Computed values

Within PET-MAD-S 1.6 (machine-learned potential), the (1 0 0) face of Au2Cu2SnSb (space group I4mm) (6.2 Å slab) is found to have a surface formation energy of 0.83 J m⁻². Cd on the Ga site (CdGa) (site 2 of 2) in InGa4Te7 (space group Pmn21) (1 out of 8) was studied in r2SCAN, where its substitution energy equals 0.00 eV. Within PBEsol, NiTaO4 (space group I41md) is found to have a harmonic mean of the directional hole effective masses of 0.847 m_e, a G_VRH of 89.35 GPa, a Hill-averaged Young's modulus of 233.9 GPa, a c11 of 383.3 GPa, a c12 of 34.50 GPa and a c13 of 160.5 GPa. Within HSE06, Y6P5Bi (space group C2/m) (remark: doubtful: it includes the strain energy of another functional's geometry) is found to have a ΔH_f of -1.69 eV/atom.